{"compound": "orthorhombic CsRbNa₄P₂", "space_group": "Pmm2, #25", "method": "PBEsol", "atomic volume [Å³ per atom]": 30.2}
{"compound": "(010)-oriented monoclinic Cs₂PbSbH surface", "space_group": "P2₁/m, #11", "system": "d_slab = 9.3 Å", "method": "PBEsol", "EA [eV]": 2.50}
{"compound": "SrAl", "system": "(11-20)-cut slab, ~9 Å thick, outermost Al replaced by In", "method": "HSE06", "workfunction [eV]": 3.38}
{"compound": "(001)-oriented orthorhombic NiCuAl surface", "space_group": "Cmcm, #63", "system": "d_slab = 9.5 Å", "method": "HSE06", "workfunction [eV]": 4.70}
{"compound": "hexagonal LaAg₃Zn₂", "space_group": "P6/mmm, #191", "system": "neutral Ag-on-Zn antisite defect, 36 atoms per supercell", "method": "PBEsol", "density of states within about 0.4 eV of the Fermi energy [states/eV per atom]": 0.578}
{"compound": "(10-10)-oriented hexagonal MgYRh surface", "space_group": "P-62m, #189", "system": "d_slab = 12.5 Å", "method": "PBEsol", "specific surface energy [J/m²]": 1.26}
{"compound": "(10-11)-oriented rhombohedral Li₆UO₆ surface", "space_group": "R-3m, #166", "system": "d_slab = 10.3 Å", "method": "rVV10+SOC", "remark": "doubtful: it includes the strain energy of another functional's geometry", "specific surface energy [J/m²]": 0.60}
{"compound": "MgAl2O4", "space_group": "Cmcm", "system": "Sb substituting for Al, 1 in 12", "method": "DD-RSH-CAM", "calculated width of the largest electronic gap close to E_F [eV]": 5.489, "calculated energy gap between occupied and unoccupied states [eV]": 5.489}
{"compound": "Fe3Al5", "space_group": "P4/mmm", "method": "r2SCAN", "density of states within about 0.4 eV of the Fermi energy [states/eV per atom]": 0.641}
{"compound": "(100)-oriented orthorhombic ordered Hf₀.₅Zr₀.₅Zn₂ surface", "space_group": "Immm, #71", "system": "d_slab = 8.5 Å", "method": "HSE06", "remark": "doubtful: it includes the strain energy of another functional's geometry", "specific surface energy [J/m²]": 1.77}
{"compound": "(110)-oriented tetragonal Sc₂NiGa surface", "space_group": "P4/mmm, #123", "system": "d_slab = 9.1 Å", "method": "PBEsol", "workfunction [eV]": 3.75}
{"compound": "triclinic InGa₃TeSe₃", "space_group": "P1, #1", "system": "Zn atom occupying a Ga lattice site (next to 1 Ga, 2 Se and 1 Te), 1 out of 12", "method": "r²SCAN+D3(BJ)", "unit cell dimension a [Å]": 3.875, "b-axis lattice constant [Å]": 6.783, "unit cell dimension c [Å]": 8.539, "average distance from the impurity site to the 4 nearest atoms [Å]": 2.508, "relative change in volume per atom [%]": -1.342}